DFT results

Crystal	Symmetry	System	Theory	Remark	Result
ligand-exchange intermediate for GaF3(g) + AlH3(g) → GaHF2(g) + AlH2F(g)	-	singlet, with both the old and the new bonds	ωB97X-D3(BJ)	-	length of the Ga–F bond that is cleaved in the reaction 1.97 Å; Ga-F MBO (bond broken on reaction) 0.42; length of the Al–H bond that is cleaved in the reaction 1.89 Å; Al-H MBO (bond broken on reaction) 0.35; Ga–H distance (bond formed in the reaction) 1.64 Å; Ga–H Mayer BO (bond made in the reaction) 0.59
isolated F⁰–Ne⁰ atom pair	-	lowest electronic state found, spin-unrestricted	scalar-relativistic r2SCAN	-	expectation value of the S² operator with the atoms 1.3 Å apart 0.75; expectation value of the S² operator with the atoms 1.4 Å apart 0.75; expectation value of the S² operator with the atoms 1.5 Å apart 0.75; expectation value of the S² operator with the atoms 1.6 Å apart 0.75; expectation value of the S² operator with the atoms 1.8 Å apart 0.75; expectation value of the S² operator with the atoms 2 Å apart 0.75
F_i in a-In-Zn-O (In:Zn = 1:1)	-	at a site where it rests at charge -1 as a fluoride ion, with F bonded to Zn at 2.04 Å, Zn at 2.09 Å, In at 2.16 Å, Fermi level at the conduction band minimum, against ½F2	DD-PBE0	a learned potential made the glass; not checked against measurements; one site in one model; includes a lasting rearrangement of the glass	formation energy in charge state -1 -3.27 eV
LuNi2Ge2	I4/mmm	-	r2SCAN with spin–orbit coupling + Boltzmann transport	the same calculation in r2SCAN missed its lab check	phonon-limited electrical resistivity along a at 295 K 30.9 μΩ-cm; phonon-limited electrical resistivity along c at 295 K 16.0 μΩ-cm; phonon-limited electrical resistivity at 295 K, averaged over directions 23.6 μΩ-cm
the gas-phase oxidative addition CuI + SiH2Cl2 → Cu(SiH2Cl)ClI	-	-	PW6B95-D3(BJ)//ωB97X-D3(BJ)	the same calculation in ωB97M-V missed its lab check on activation energies	H(TS) − H(separated reactants) at 298 K on the triplet (S = 1) surface 194.8 kJ mol⁻¹
gas-phase dissociative ionization e⁻ + SeH(SMe) → Se(SMe)⁺ + H + 2 e⁻	-	-	CCSD(T)//ωB97X-D3(BJ)	not checked against measurements; spin-contaminated	thermodynamic energy threshold E_thr at 0 K 11.22 eV
V_O + N near the interface of a-Al2O3 on a-InGaZn4O7	-	0.4 Å into the amorphous Al2O3 from interface 2	HISS	one site in one model; a nearby site is lower; a lower state of another sort isn't counted; includes a wider rearrangement of the stack; an unsure charge correction; a lower structure may be missing; not checked against measurements	energy gain on capture of a free N atom (positive if bound), Fermi level at the a-InGaZn4O7 valence band maximum -0.16 eV; nitrogen binding energy (positive when bound, relative to the free atom) for a midgap Fermi level in amorphous InGaZn4O7 1.54 eV; energy required to remove the N atom to a free atom, with the Fermi level at the CBM of amorphous InGaZn4O7 5.94 eV
reaction Mo((CH3)3CN)(NH3)* → Mo((CH3)3CNH)(NH2)* on Mo/N-terminated β-Mo2N(001)	-	-	rev-vdW-DF2	this method puts whole depositions too far uphill; the program warned about an electronic state	ΔE of reaction with adsorbates at infinite separation -0.94 eV
adsorption of SiH4 on Ta-terminated θ-TaN(0001) (bare)	-	coverage 1.12 per nm², intact	r2SCAN+rVV10	the surface is metastable, as it has a lower form; at best metastable, as a reacted form is lower in r2SCAN+rVV10	shortest Si-Ta bond length between adsorbate and surface 2.56 Å; shortest H-Ta bond length between adsorbate and surface 1.87 Å; largest change in d(Si–H) from the free to the adsorbed molecule 0.240 Å
polar orthorhombic (Pca21) ZrO2 with Al on 3.12% of the cation sites and F on 1.56% of the anion sites	-	stress-free, one quasi-random Zr31AlO63F cell	r2SCAN+rVV10	-	average effective coordination number of Al 6.0; average first-shell bond length of Al 1.946 Å; average effective coordination number of Zr 6.7; average first-shell bond length of Zr 2.142 Å; average effective coordination number of O 3.4; average first-shell bond length of O 2.134 Å
HCOOH(ads) on Cl-precovered Mo(110) with an Cl areal density of 8.9 × 10^14 cm⁻²	-	1.12 nm² cell	r2SCAN+rVV10//rev-vdW-DF2	the same calculation in rev-vdW-DF2 missed its lab check on clean surfaces; it binds differently on the clean surface	ΔE_ads relative to the clean surface (positive = weaker adsorption) 1.65 eV
amorphous phase of Si2N2O	-	reaction Si-N + H2O → Si-OH + H-N of one molecule with one Si-N bond, at one 1.79 Å bond picked for a low transition state, with the attacked Si bonded to 4 N, and the leaving N to 3 Si at angles of 93° and 156° to the bond	transition-state theory on r2SCAN+rVV10	not checked against measurements; a learned potential made the glass; no tunnelling or back reaction	log10 of the frequency factor in s⁻¹ at 25 °C, zero-point term included 14.0; log₁₀ k (k in s⁻¹, from the reactant complex, 400 °C) 9.9; log₁₀ of the pseudo-first-order rate constant per bond in s⁻¹, in equilibrium with gas at 1 bar and 400 °C 5.2; log10 of the frequency factor in s⁻¹ at 400 °C, zero-point term included 13.0; log₁₀ k (k in s⁻¹, from the reactant complex, 900 °C) 10.9; log₁₀ of the pseudo-first-order rate constant per bond in s⁻¹, in equilibrium with gas at 1 bar and 900 °C 5.1
gaseous MgCl(NH2)	-	name: amidochloromagnesium	ωB97M-V without VV10//ωB97X-D3(BJ)	-	electric dipole moment 2.16 D
the gas-phase dissociation nPrCOOH → CH3CH2CH2CO2 + H	-	parent molecule: butyric acid	r2SCAN-D4//ωB97X-D3(BJ)	not checked against measurements	bond dissociation energy D_0 4.26 eV
amorphous gallium zinc oxide with an atomic Ga:Zn ratio of 2:1	-	O atom (of a hydroxyl; neighbours Ga at 1.90 Å (which has 4 O), Zn at 1.99 Å (4 O), Zn at 2.19 Å (4 O); H at 1.005 Å; 1.01 Å from the defect) at interstitial H (charge -1; as a hydroxyl; nearest metals Ga at 2.4 Å, Zn at 2.4 Å, Ga at 2.7 Å, Ga at 2.9 Å and Ga at 2.9 Å)	LAK on r2SCAN geometries	such values missed their lab check; a learned potential made the glass; metals trap two of the electrons, and in HSE06 such forms are almost never as stable as charge +1; includes a lasting rearrangement of the glass	¹⁷O quadrupole coupling C_Q (eQV_zz/h) -4.34 MHz; EFG tensor asymmetry 0.78
aqueous Al-O scission with HF as the etching species (AlF2(H2O)-OAl(OH)2(H2O) cluster for Al2O3)	-	3 further explicit waters, etchant at 1 mol/L, a path on which the metal first binds the new group	PBE0-D3(BJ)/SMD//B3LYP-D4	this method missed its lab check; the change with temperature is unreliable; the metal has fewer neighbors than in many solids, so may react far more easily than its film; the metal may hold too few waters; ωB97M-V's barriers on metals are below measured ones; forms with a further bridge, which can be much lower, were left out	decadic logarithm of the Eyring–Polanyi rate per bond in s⁻¹ at 80 °C with etchant at 1 mol dm⁻³ 7.2